Computed values

[DFT (r2SCAN)] NaZn2ScO4 [R-3m], temperature: 300, carriers: electrons, doping: 19: electronic permittivity, as AMSET was given it = 3.8, static permittivity, as AMSET was given it = 11.6, polar phonon's effective energy = 67 meV, longitudinal modulus, as AMSET was given it = 205 GPa
[DFT (r2SCAN)] ZnCN2 (zinc cyanamide) [I-4m2], temperature: 300, carriers: electrons, doping: 19: electronic permittivity, as AMSET was given it = 3.5, static permittivity, as AMSET was given it = 6.7, polar phonon's effective energy = 41 meV, longitudinal modulus, as AMSET was given it = 115 GPa
[perturbation theory (r2SCAN)] β-beryllium oxide, temperature: 300, bands: hse06, carriers: holes, doping: 19: electronic permittivity, as AMSET was given it = 2.9
[perturbation theory (r2SCAN)] Be4S5Zn [Cm], temperature: 300, bands: hse06, carriers: holes, doping: 19: electronic permittivity, as AMSET was given it = 5.1
[perturbation theory (r2SCAN)] CdN2Sr2 [I4/mmm], temperature: 300, bands: hse06, carriers: holes, doping: 19: electronic permittivity, as AMSET was given it = 6.3
[perturbation theory (PBEsol)] HoKS2 [P6_3/mmc], temperature: 300, carriers: holes, doping: 19: electronic permittivity, as AMSET was given it = 5.1
[perturbation theory (r2SCAN)] wurtzite zinc sulfide, temperature: 300, bands: hse06, carriers: holes, doping: 19: electronic permittivity, as AMSET was given it = 5.4
[perturbation theory (r2SCAN)] sulvanite-type copper vanadium selenide: electronic permittivity, as AMSET was given it = 7.7
[perturbation theory (r2SCAN)] Cl15Cs3Nb2 [P-1], temperature: 300, bands: hse06, carriers: holes, doping: 19: electronic permittivity, as AMSET was given it = 3.3
[perturbation theory (PBEsol)] HoIS [Pmmn]: electronic permittivity, as AMSET was given it = 5.0
[DFT (r2SCAN)] AlAuTe2 [Ibam], temperature: 300, carriers: electrons, doping: 19: electronic permittivity, as AMSET was given it = 8.0
[perturbation theory (r2SCAN)] NaS2Sc [P6_3/mmc], temperature: 300, bands: hse06, carriers: holes, doping: 19: electronic permittivity, as AMSET was given it = 5.5